Zn5Al7 [Pmm2] was studied in DFT-r2SCAN, where its density equals 4.63 g/cm³, its energy above competing phases equals 36 meV/atom, its cohesive energy equals 2.67 eV/atom and its states at Fermi level equals 0.33 per eV per atom.

RuAg₂₄P₂₃S₂₄ [Cm] was studied in DFT-r2SCAN, where its density equals 4.63 g/cm³, its energy above competing phases equals 86 meV/atom and its cohesive energy equals 3.25 eV/atom.

GeSb₃Se₆ [R3] was studied in DFT-r2SCAN, where its density equals 4.76 g/cm³, its energy above competing phases equals 101 meV/atom, its cohesive energy equals 2.85 eV/atom and its states at Fermi level equals 0.35 per eV per atom.

Zr₄GaCa₂₃O₃₂ [Cm] was studied in r²SCAN0, where its density equals 3.60 g/cm³ and its energy above competing phases equals 56 meV/atom.

Within DFT-r2SCAN, TiTc2Sb [Fm-3m] is found to have a density of 9.71 g/cm³, an energy above competing phases of -57 meV/atom, a cohesive energy of 5.34 eV/atom and a states at Fermi level of 0.50 per eV per atom.

Within r²SCAN+rVV10, Ga₁₅In₁₆PtSb₃₂ [I-4m2] is found to have a density of 5.77 g/cm³, an energy above competing phases of 48 meV/atom, a cohesive energy of 3.04 eV/atom and a states at Fermi level of 0.14 per eV per atom.

Within DFT-r2SCAN, CdCs₆Se₄ [P6₃mc] is found to have a density of 4.32 g/cm³, an energy above competing phases of -21 meV/atom and a cohesive energy of 2.67 eV/atom.

Ga₄Cu₉Ca [I4/mcm] was studied in DFT-r2SCAN, where its density equals 7.49 g/cm³, its energy above competing phases equals -9 meV/atom, its cohesive energy equals 3.66 eV/atom and its states at Fermi level equals 0.40 per eV per atom.

Within r²SCAN+rVV10, In₃S₄ [R-3m] is found to have a density of 5.05 g/cm³, an energy above competing phases of 44 meV/atom, a cohesive energy of 3.60 eV/atom and a states at Fermi level of 0.13 per eV per atom.

Within r²SCAN+rVV10, CsPb2I5 [I4/mcm] is found to have a density of 6.09 g/cm³, an energy above competing phases of 7 meV/atom and a cohesive energy of 2.80 eV/atom.

Within r²SCAN+U, TiFe₃Bi₃SrO₁₂ [P1] is found to have a density of 7.49 g/cm³ and an energy above competing phases of 18 meV/atom.

HfNiBi [Pmma] was studied in DFT-r2SCAN, where its density equals 11.06 g/cm³, its energy above competing phases equals -56 meV/atom, its cohesive energy equals 4.85 eV/atom and its states at Fermi level equals 0.50 per eV per atom.

Ca2MnN3 [Cmce] was studied in DFT-r2SCAN, where its density equals 3.63 g/cm³, its energy above competing phases equals -75 meV/atom and its cohesive energy equals 4.61 eV/atom.

Within r²SCAN+rVV10, FeAsS [P2₁/c] is found to have a density of 6.39 g/cm³, an energy above competing phases of -36 meV/atom and a cohesive energy of 4.09 eV/atom. Measurements on it find a density of 6 g/cm³ (arsenopyrite, specific gravity).

CdCu₂SiTeSe₃ [Cm] was studied in DFT-r2SCAN, where its density equals 5.54 g/cm³, its energy above competing phases equals 20 meV/atom and its cohesive energy equals 3.33 eV/atom.

Ga₄Co₉Nd [I4/mcm] was studied in DFT-r2SCAN, where its density equals 8.46 g/cm³, its energy above competing phases equals 56 meV/atom and its states at Fermi level equals 0.84 per eV per atom.

Pt₅Fe [Cmmm] was studied in DFT-r2SCAN, where its density equals 19.16 g/cm³, its energy above competing phases equals -3 meV/atom, its cohesive energy equals 5.73 eV/atom and its states at Fermi level equals 0.71 per eV per atom.

Within DFT-r2SCAN, Al₅Ti₃ [Cmmm] is found to have a density of 3.64 g/cm³, an energy above competing phases of 38 meV/atom, a cohesive energy of 4.43 eV/atom and a states at Fermi level of 0.53 per eV per atom.

Within vdW-DF3-opt2, As2TeSe2 [C2/m] is found to have a density of 5.70 g/cm³ and an energy above competing phases of 3 meV/atom.

Sn₂Zn₂As₃P [C2] was studied in r²SCAN+rVV10, where its density equals 5.34 g/cm³, its energy above competing phases equals 2 meV/atom and its cohesive energy equals 3.13 eV/atom.

CuLuO₂ [R-3m] was studied in r²SCAN+rVV10, where its density equals 7.84 g/cm³, its energy above competing phases equals 48 meV/atom and its cohesive energy equals 6.21 eV/atom.

W₂LuLiO₈ [P2/c] was studied in DFT-r2SCAN, where its density equals 7.89 g/cm³, its energy above competing phases equals -25 meV/atom and its cohesive energy equals 6.45 eV/atom.

Within DFT-r2SCAN, W₅V₃ [P4/mmm] is found to have a density of 15.03 g/cm³, an energy above competing phases of 2 meV/atom, a cohesive energy of 6.82 eV/atom and a states at Fermi level of 0.47 per eV per atom.

In₂CaP₂ [P6₃/mmc] was studied in r²SCAN+rVV10, where its density equals 4.49 g/cm³, its energy above competing phases equals -68 meV/atom and its cohesive energy equals 3.69 eV/atom.